DFT results

Compound; System; Functional; Remark; in-plane epitaxial strain applied through basal lattice constant a (positive for tension) [%]; c-parameter misfit strain imposed on the film plane (+ tensile, − compressive) [%]
oxygen-deficient Y-doped rutile TiO2 (2 Ti-site Y and 1 O vacancy in 8 f.u.); film orientation: (101), in-plane lattice: clamped to MoO2, space group: P1, configuration: lowest in energy found; DFT-PBEsol; "not checked against measurements; the film keeps a shear from its dopants' order"; 2.06; -11.12